Computed values

[r2SCAN] trigonal Hf1 Nb1 Ta1 in No. 156: energy of formation = 0.06 eV per atom
[BLYP] hexagonal Ag2 Ca1 Sn3 in No. 191: energy of formation = -0.03 eV per atom
[HSE06] monoclinic Ag1 Hf1 O5 P1 in No. 15: energy of formation = -2.54 eV per atom
[r2SCAN] W3Al2Si4 in C2: energy of formation = -0.27 eV per atom
[revTPSS] rhombohedral Ag1 Ge1 P1 Se1 in No. 160 (remark: doubtful: it includes the strain energy of another functional's geometry): energy of formation = 0.05 eV per atom
[r2SCAN] orthorhombic C1 Ge3 Si6 Sn2 in No. 42: energy of formation = 0.28 eV per atom
[LDA] rhombohedral Ge2 Mg1 in No. 166: energy of formation = -0.07 eV per atom
[LDA] orthorhombic Ag1 Pt1 in No. 59: energy of formation = 0.01 eV per atom
[LDA] triclinic O1 S7 Sn4 in No. 1 (remark: doubtful: it includes the strain energy of another functional's geometry): energy of formation = -0.49 eV per atom
[r2SCAN] monoclinic Hg2 Mg1 Pb1 S2 Te2 in No. 5: energy of formation = -0.50 eV per atom
[r2SCAN+rVV10] tetragonal Ir1 W1 in No. 141: energy of formation = -0.14 eV per atom
[r2SCAN] Ga5N4P in R3m: energy of formation = -0.44 eV per atom
[r2SCAN] rhombohedral Cs1 I6 La1 Na2 in No. 146: energy of formation = -1.78 eV per atom
[SevenNet-l3i5 (machine-learned potential)] tetragonal Hg1 Ni1 Sn2 Y1 in No. 119: energy of formation = -0.17 eV per atom
[optB86b-vdW] trigonal Ba1 La2 Se3 in No. 164: energy of formation = -2.06 eV per atom
[r2SCAN+rVV10] cubic Ir7 Os1 in No. 225: energy of formation = 0.02 eV per atom
[PBEsol] orthorhombic Br1 H2 I3 Tl2 in No. 42: energy of formation = -0.51 eV per atom
[PET-OMAD-S (machine-learned potential)] trigonal C3 Ta2 V1 in No. 164: energy of formation = -0.61 eV per atom
[PBEsol] orthorhombic Al1 Ni1 Zn1 in No. 47: energy of formation = -0.31 eV per atom
[N12] trigonal Mg1 Se6 Zn5 in No. 156 (remark: doubtful: it includes the strain energy of another functional's geometry): energy of formation = -0.70 eV per atom
[r2SCAN+D3(BJ)+SOC] trigonal As2 In6 N3 P1 in No. 157: energy of formation = -0.02 eV per atom
[r2SCAN] hexagonal K1 O2 Ta1 in No. 194: energy of formation = -2.29 eV per atom
[MACE-MPA-0 (machine-learned potential)] cubic Ni1 Pd7 in No. 225: energy of formation = 0.02 eV per atom
[MS1] hexagonal P2 Ta1 in No. 191: energy of formation = 0.42 eV per atom
[HSE06] InGa5As6 in P3m1: energy of formation = -0.42 eV per atom
[r2SCAN+D3(BJ)] orthorhombic Ag2 As1 O8 P1 Sr2 in No. 38 (remark: doubtful: it includes the strain energy of another functional's geometry): energy of formation = -2.12 eV per atom
[LDA] orthorhombic Al2 Ga1 Ge2 Ru1 Sc3 in No. 38: energy of formation = -0.81 eV per atom
[PET-OMAD-S (machine-learned potential)] orthorhombic Cd2 Hg1 S2 Se1 in No. 44: energy of formation = -0.47 eV per atom
[r2SCAN+D3(BJ)] tetragonal Co1 Fe3 S4 in No. 121: energy of formation = -0.42 eV per atom
[optB86b-vdW] tetragonal Ir3 W2 Zn1 in No. 123: energy of formation = -0.30 eV per atom
[BEEF-vdW] tetragonal Ba1 Li2 O4 Ti1 in No. 121: energy of formation = -2.76 eV per atom
[PBEsol] monoclinic In1 N4 Sc1 Y2 in No. 12: energy of formation = -1.36 eV per atom